compound; case; theory; remark; result
hydroxylated wurtzite ZnO(0001), with 5.6 bridging OH per nm²; "N atom (bonded to H and 2 C, and to Zn of the surface; donating an H bond to O) of intact adsorbed HNMe2, coverage 0.92 per nm²"; PBEsol ΔSCF on r²SCAN+rVV10 geometries; "the slab has an unscreened polarization field; the slab's own field lowers the top's lines by roughly 0.2 eV against the substrate's; a bond of the surface opens"; binding energy E_b of the nitrogen 1s level with respect to the vacuum level of the surface without adsorbates (calibrated to one measured line) 403.37 eV
uncovered (111) face of iridium; "N atom (in C8H20N2Si; bonded to H, C and Si) of reacted SiH2(NHtBu)2 (split into C8H20N2Si (on Ir) and 2 × H (on Ir)), 0.63 nm⁻² coverage"; PBEsol ΔSCF on r²SCAN+rVV10 geometries; "its lab check passed, but had no case like this; other products may be lower"; N 1s binding energy (referenced to the Fermi level, calibrated to one measured line) 397.79 eV
(0001)-oriented β-Si3N4 with surface concentrations of 6.0 × 10¹⁴ NH2/cm² and 6.0 × 10¹⁴ NH/cm²; "surface N atom (bonded to H and Si, and to Sb of the adsorbate; accepting an H bond from N, donating an H bond to N; level with the adsorbate-free surface's top heavy atom) beside the adsorbed product of the step N-H* + SbCl3 → N-SbCl2* + HCl, 0.67 nm⁻² coverage"; r²SCAN ΔSCF on r²SCAN+rVV10 geometries; "its lab check passed, but had no case like this; the product may have lower forms; less sure, as electrons probably drifted into a level that the hole pulls down"; "binding energy E_b of the nitrogen 1s level with respect to the vacuum level of the surface without adsorbates (calibrated to one measured line) 401.55 eV; E_B(N 1s) − E_B(substrate N 1s) 1.13 eV; screening component of the substrate-referenced nitrogen 1s binding-energy shift -0.01 eV"
bare Al(111); "N atom (bonded to 2 C, and to Al of the surface; one of 2 alike) of intact adsorbed Sn(NMe2)4, coverage 0.91 per nm²"; r²SCAN ΔSCF on r²SCAN+rVV10 geometries; "its lab check passed, but had no case like this; partly dissociated, with a bond stretched by over 18%; at best metastable, as a reacted form is lower"; N 1s binding energy (referenced to the Fermi level, calibrated to one measured line) 397.98 eV